Cs2ZrF6 (space group P-3m1), Sc on Zr's site by r2SCAN with HSE06 band edges (remark: further charges may be stable) => unpaired-electron count n_unp at a net charge of 0 1, unpaired-electron count n_unp at a net charge of -1 0.00